{"compound": "monoclinic As2Se3", "space_group": "P21/c", "system": "Si on As's site, on the 4e site with 3 Se neighbours at a mean 2.42 Å", "method": "r2SCAN+rVV10 with HSE06 band edges", "remark": "this method missed its lab check", "maximum stable charge state [e]": 1, "lower limit of the stable charge states [e]": -1}